Formula	Case	Theory	Remark	Initial-state Ga 1s core-level shift (CLS) from the mean Ga binding energy in the defect-free film [eV]	Initial-state ΔBE(Ga 1s) vs. the same atom without the defect [eV]
InGaZnO4 quenched into the amorphous state at 270 K ps⁻¹	Ga atom (bonded to 4 O; 3.46 Å from the defect) at an O vacancy holding one H (charge -1; as H on metal; the missing O was bonded to 2 In and 1 Ga; nearest metals Ga at 1.6 Å, In at 2.1 Å, In at 2.7 Å, Ga at 3.5 Å and Ga at 3.6 Å)	DFT (r2SCAN)	not checked against measurements; a learned potential made the glass; it may ionize in a larger cell; metals trap two of the electrons, and in HSE06 such forms are almost never as stable as charge +1; without the cell's charged background, about 0.2 eV higher per unit of positive charge; with the core hole its sign may differ	0.51	-0.15